Calculated properties

At the DFT-PBEsol level, ZrSi3O8 (C2/m) shows an average nearest-neighbor distance at the 6-coordinate Zr site of 2.054 Å. According to DFT-PBEsol, CdZnS2 (R3m) has an average volume per atom of 21.9 Å³/atom. According to DFT-PBEsol, Hf1 O6 Sr2 Ta1 (P4/mmm) has a density of states N(E) averaged over approximately EF ± 0.2 eV of 0.203 states/eV per atom. At the DFT-PBEsol level, Cd6Zn2S3Se5 (R3m) (remark: doubtful) shows a density of states N(E) averaged over approximately EF ± 0.4 eV of 0.164 states/eV per atom.